DFT results

Within r2SCAN+rVV10, 8-formula-unit perovskite CaTiO3 supercell with 1 K for Ca and 1 Ta for Ti (one quasi-random cell, stress-free, space group P1) (remark: not checked against measurements) is found to have an effective number of nearest neighbors around K of 9.7, a maximum K displacement from the ideal position of 0.05 angstrom, an average Ti–ligand bond length of 1.950 angstrom, a minimum Ti bond distance d_min of 1.849 angstrom, an effective number of nearest neighbors around Ti of 5.9 and a maximum Ti displacement from the ideal position of 0.11 angstrom.
Within RPBE//rev-vdW-DF2, NiCp(NO) adsorbed on Al-terminated NiAl(100) (remark: the same calculation in rev-vdW-DF2 missed its lab check on binding energies; an adsorbate's ring lies on the surface, and has nearly left its metal) is found to have an adsorption Gibbs free energy ΔG_ads(T, p) at T = 200 °C and p = 10 Pa, harmonic approximation of -0.80 eV, an adsorption Gibbs free energy ΔG_ads(T, p) at T = 300 °C and p = 10 Pa, harmonic approximation of -0.51 eV and an adsorption Gibbs free energy ΔG_ads(T, p) at T = 400 °C and p = 10 Pa, harmonic approximation of -0.23 eV.
Within rev-vdW-DF2, NH2NH adsorbed on Ru(10-15) precovered with 1.8 acac per nm² (1.69 nm² cell, acac: acetylacetonate) (remark: this method missed its lab check on clean surfaces; the clean surface's cell may differ in width) is found to have a ΔE_ads relative to the clean surface (positive = weaker adsorption) of -0.12 eV.
Within DFT-r2SCAN, an intact Al–O bond close to the Al2O3/Si(001) interface (1.8 Å into the amorphous Al2O3 from interface 1, the upper (001) face of Si against Al2O3, total charge 0, reaction: Al-O + H2O → Al-OH + H-O) (remark: one path at one site in one model; an end point may not be fully relaxed; not checked against measurements) is found to have a FS energy referenced to the separated reactants, neutral site and gas-phase H2O of -0.52 eV.
An O atom (bonded to 3 In and 1 Zn; 3.66 Å from the defect) at an O vacancy with one H 2.5 Å away (charge -1; as H on metal; the missing O was bonded to 2 In and 1 Ga; the metals nearest to the vacant site are In at 1.4 Å, Ga at 1.6 Å, In at 2.2 Å, In at 3.2 Å and In at 3.5 Å) in amorphous multicomponent oxide with In, Ga and Zn cations in a mole ratio of 10:1:1 was studied in LAK on r2SCAN geometries (remark: such values missed their lab check; a learned potential made the glass; metals trap two of the electrons, and in HSE06 such forms are almost never as stable as charge +1), where its C_Q(¹⁷O) equals -4.14 MHz.
A C atom (in C2H5; bonded to 3 H and C) of the adsorbed product of the step ZnEt2 → ZnEt* + Et* on bare InP(110) (coverage 0.68 per nm²) was studied in r2SCAN on r2SCAN+rVV10 geometries (remark: the product may have lower forms), where its C Bader charge (ground state) equals 0.01 e, its Bader atomic charge q(C) in the core-hole final state, hole charge counted equals -1.09 e and its number of electrons gained by the adsorbate on core-hole formation from Bader analysis, which overestimates the charge transfer equals 0.24.
Cleavage along the (11-20) plane of molybdenum phosphide (MoP) (P-6m2) (WC-type structure, cut between atomic planes 1.62 Å apart, with Mo and P outermost on both sides, reconstructed in a cell of 3.18 × 11.21 Å) was studied in RPBE on rescaled r2SCAN geometries (remark: not checked against measurements; may be of another magnetic state; may depend on the slab's thickness), where its relaxed work of separation W_sep for the lowest-energy structure found with r2SCAN (both surfaces combined) equals 4.08 J/m2.
Interstitial H (1.2 Å outside the electrode's outer plane; nearest its centre are H at 0.0 Å, W at 1.9 Å and W at 1.9 Å) in a stack of W(110)/a-HfO2/W(110) MIM structure with 6.2 added oxygen atoms per nm² was studied in PBEsol on r2SCAN geometries (remark: atoms' shifts narrowly missed their lab check; one small model of the interface; the stack has a lower, rebuilt form), where its initial-state ΔBE(W 4f) due to the defect (single atom, lower ΔBE of 2 site types 1.9 Å from defect center) equals 0.04 eV, its defect-induced ΔEB(W 4f) (initial state, one atom 1.9 Å from the defect center, higher of 2 distinct values there) equals 0.12 eV, its W 4f ΔBE due to the defect (initial state, single atom, r = 2.5 Å from the defect centre) equals 0.00 eV, its mean defect-induced chemical shift of the oxygen 1s binding energy (initial state, 2 atoms at 2.5 Å from the defect centre) equals -0.02 eV, its O 1s ΔBE due to the defect (initial state, single atom, r = 2.8 Å from the defect centre) equals -0.09 eV and its initial-state ΔBE(O 1s) due to the defect (single atom, lower ΔBE of 2 site types 2.9 Å from defect center) equals -0.43 eV.
1,5-COD adsorbate on Rh(100) (cod: 1,5-cyclooctadiene) was studied in detailed balance with unit sticking on optB88-vdW//rev-vdW-DF2 (remark: the same calculation in rev-vdW-DF2 missed its lab check on binding energies), where its log10(k_des/s⁻¹) at 200 °C equals -6.5, its log10(k_des/s⁻¹) at 300 °C equals -2.1 and its log10(k_des/s⁻¹) at 400 °C equals 0.9.
Within DD-PBE0 on HSE06 geometries, Pb_{Ga} in hexagonal gallium nitride (charge 0, spin 1/2, about C3v symmetry) is found to have a combined contribution of all gallium atoms to the net spin magnetisation of 0.03 electrons, a combined contribution of all nitrogen atoms to the net spin magnetisation of 0.78 electrons and a combined contribution of all lead atoms to the net spin magnetisation of 0.19 electrons.
Within r2SCAN+rVV10, a substrate-free cubic CeO2 film (Fm-3m fluorite phase, (111) orientation, 5 cation layers) (with 1 × (O replaced by 2 Cl) on each face per 51 Å² cell) (remark: not checked against measurements) is found to have a mean nearest-neighbor cation–anion distance in cation layer 1 from the surface (two-face average) of 2.356 angstrom, a mean nearest-neighbor cation–anion distance in cation layer 2 from the surface (two-face average) of 2.349 angstrom and a mean nearest-neighbor cation–anion distance in cation layer 3 from the surface (two-face average) of 2.350 angstrom.
Within HSE06-D3(BJ)//r2SCAN+rVV10, the reaction ZrCl4 → ZrCl3* + Cl* (dissociative adsorption) on SiO2(0001) (α-quartz, bare, siloxane termination) (1.44 nm² cell) (remark: one edge is a state of the slab's back) is found to have a calculated energy gap of the unreacted thin slab including surface states of 7.71 eV, an E_HOMO − E_vac of the slab before the reaction step of -9.72 eV, a vacuum-referenced LUMO level of the slab prior to the reaction of -2.01 eV and a calculated electronic gap of the thin slab model with its surface states in the TS structure of 5.73 eV.
Within DFT-r2SCAN, F_{O}–B_{Mg} in rock-salt magnesium oxide (charge +2, Cs symmetry, local vibrational mode: the 4th highest of 4) (remark: its lab check passed, but had no case like this) is found to have a harmonic frequency ω of 759 1/cm and a harmonic wavenumber ν̃ after ¹¹B → ¹⁰B isotope substitution of the defect boron atom of 781 1/cm.
the splitting of the silicon–hydrogen bond of SiH(SiH3)2–H (a cluster mimicking silicon) by HF dissolved in water (2 further explicit waters, etchant at 1 mol/L, associative path) was studied in LC-ωPBE-D3(BJ)/SMD//B3LYP-D4 (remark: this method missed its lab check; in ωB97M-V/SMD it lies below a neighboring minimum, so is no barrier from that side), where its free energy of the second transition state (Si–H bond breaking and hydrogen transfer) with respect to the isolated reactants at 25 °C equals 114.8 kJ mol⁻¹.
Within DFT-r2SCAN, a Ga atom (bonded to 4 O; 3.98 Å from the defect) at interstitial H (charge -1; as a hydroxyl; nearest metals Ga at 2.4 Å, Ga at 2.4 Å, Ga at 2.6 Å, Ga at 2.9 Å and Ga at 3.0 Å) in amorphous Ga-Zn oxide (Ga:Zn = 2:1) (remark: not checked against measurements; a learned potential made the glass; metals trap two of the electrons; includes a lasting rearrangement of the glass; without the cell's charged background, about 0.2 eV higher per unit of positive charge; with the core hole its sign may differ) is found to have an initial-state chemical shift of the Ga 1s binding energy from its mean in the defect-free film of -0.05 eV and an initial-state Ga 1s core-level shift (CLS) from the same atom's binding energy in the pristine structure of -0.08 eV.
Within PBEsol ΔSCF on r2SCAN+rVV10 geometries, a surface Cu atom (bonded to 9 Cu, and to In of the adsorbate; level with the adsorbate-free surface's top heavy atom; one of 3 alike) beside intact adsorbed InCp on clean Cu(111) (coverage 1.14 per nm²) (remark: its lab check passed, but had no case like this) is found to have a binding energy of the Cu 2p3/2 photoemission line (zero at the Fermi level, calibrated using one measured line) of 932.86 eV and a Cu 2p3/2 binding energy shift relative to the substrate peak of 0.05 eV.